Calculated properties

Q: What does LDA give for BaSrZr2O6 (Amm2) (under uniaxial strain of -1.2% in the [001] direction)?
A: The theoretical min. direct gap is 3.398 eV.